Computed values

| Formula | Symmetry | System | Method | Remark | Result |
|---|---|---|---|---|---|
| monoclinic Ca3O6Ta | #12 | ε_biax = +1.5% in the (100) plane | PBEsol | - | density of states within about 0.2 eV of the Fermi level 0.956 states/eV per atom; energy relative to the unstrained cell 3.472 meV/atom; mean in-plane stress, positive in tension 2.900 GPa |
| monoclinic Ag2BaPbSSe3 | #8 | - | r2SCAN | - | density of states within about 0.2 eV of the Fermi level 0.543 states/eV per atom |
| orthorhombic BPRu2Y | #63 | - | HSE06 | - | density of states within about 0.2 eV of the Fermi level 0.340 states/eV per atom |
| Pd3Cu7 | C2/m | - | PBEsol | - | density of states within about 0.2 eV of the Fermi level 0.336 states/eV per atom; shear modulus (Hill average) 56.42 GPa; Young's modulus (Hill average) 153.2 GPa; Poisson's ratio (Hill average) 0.357; longitudinal speed of sound in a polycrystal 4.982 km/s; transverse speed of sound in a polycrystal 2.346 km/s |
| tetragonal CoGa4Mn3Y2 | #115 | fixed Y2Mn3CoSi4 cell | PBEsol | - | density of states within about 0.2 eV of the Fermi level 0.756 states/eV per atom; spin polarisation near the Fermi level -18.33 %; largest spin moment on one atom 2.380 μB |
| tetragonal AuGa2Ta | #123 | - | HSE06 | - | density of states within about 0.2 eV of the Fermi level 0.227 states/eV per atom; mean Fermi velocity 7.407 10⁵ m/s |
| tetragonal AgAuBi2Sr2 | #115 | uniaxially strained by +2% along [100], zero transverse strain | LDA | - | density of states within about 0.2 eV of the Fermi level 0.112 states/eV per atom |
| rhombohedral NbS3SeW | #160 | - | r2SCAN+D3(BJ) | - | density of states within about 0.2 eV of the Fermi level 0.450 states/eV per atom |
| tetragonal CuMoNb2 | #123 | - | LDA | - | density of states within about 0.2 eV of the Fermi level 0.779 states/eV per atom; mean Fermi velocity 3.723 10⁵ m/s |
| monoclinic CuO3Rh | #12 | fixed CoCuO3 cell | r2SCAN | doubtful: the average over energy may be far from the value at the Fermi level itself, and can even change the other way | density of states within about 0.2 eV of the Fermi level 0.582 states/eV per atom |
| tetragonal BiCu3Se4 | #121 | - | r2SCAN+D3(BJ) | - | density of states within about 0.2 eV of the Fermi level 0.559 states/eV per atom |
| tetragonal HfMoSi4Zr4 | #83 | fixed HfTi4MoSi4 cell | PBEsol | - | density of states within about 0.2 eV of the Fermi level 0.340 states/eV per atom |
| PdPt2AsTe | P21/m | on the lattice of PdNi2AsTe | PBEsol | - | density of states within about 0.2 eV of the Fermi level 0.521 states/eV per atom |
| tetragonal AlCo4Ti5 | #123 | ε_biax = -3% in the (110) plane | WC | doubtful | density of states within about 0.2 eV of the Fermi level 1.082 states/eV per atom |
| Pd3In | Fm-3m | - | optB86b-vdW | - | density of states within about 0.2 eV of the Fermi level 0.405 states/eV per atom; mean Fermi velocity 6.629 10⁵ m/s |
| Hf4Mo3 | R-3m | on the lattice of Nb4Mo3 | PBEsol | - | density of states within about 0.2 eV of the Fermi level 1.229 states/eV per atom; shear modulus (Hill average) 51.11 GPa; Young's modulus (Hill average) 142.7 GPa; elastic constant C11 300.0 GPa; elastic constant C12 202.3 GPa; elastic constant C13 192.3 GPa |